Computed values

Si2Se3 (space group P-31m); LDA (VWN); DOS within ~0.2 eV of E_F: 0.388 states/eV per atom
octafluoronaphthalene (C10F8); r2SCAN+D3(BJ) (remark: without LO-TO splitting); highest Γ-point phonon frequency: 1686 cm^-1
C4H6N6O3 (space group C2/c), at 4 GPa; DD-RSH-CAM; calculated band-gap energy: 5.07 eV
8H-carborundum, -2.4% biaxial strain in the (11-20) plane; EDIP (force field); strain energy: 18.45 meV per atom; average in-plane normal stress (+ tensile, − compressive): -11.99 GPa
VHf2S4Se2 (space group P3m1, #156), on the lattice of Mo2VS4Se2; rev-vdW-DF2; mean nearest-neighbour distance: 2.476 angstrom; mean distance d_avg of the 6 nearest atoms from the Hf site: 2.482 angstrom
delafossite CuLaO2, -1.5% biaxial strain in the (11-20) plane; DFT-PBEsol; strain energy: 4.928 meV per atom; average in-plane normal stress (+ tensile, − compressive): -3.003 GPa
Y2SbO2 (space group I4/mmm, #139); DFT-r2SCAN; formation enthalpy: -3.02 eV/atom
Nb2Au4Cd3 (space group P-3m1); DFT-HSE06; volume: 18.5 A^3/atom
KNaTa2O6 (space group Amm2), at 7.5 GPa; DFT-PBEsol; calculated minimum vertical band gap: 2.406 eV
Au2Ti (space group I4/mmm, #139), +1.5% biaxial strain in the (110) plane, other dimensions held; DFT-PBEsol; DOS within ~0.2 eV of E_F: 0.621 states/eV per atom; average band velocity magnitude at E_F: 2.172 10⁵ m/s; spin polarization near the Fermi level: 36.51 %; maximum local spin moment: 0.237 Bohr magnetons; average in-plane normal stress (+ tensile, − compressive): 5.953 GPa
rock-salt magnesium selenide (space group Fm-3m, #225), at 2 GPa; DFT-HSE06; volume: 19.7 A^3/atom
IrCoNb2Si2 (space group P-4m2, #115); DFT-r2SCAN; formation enthalpy: -0.72 eV/atom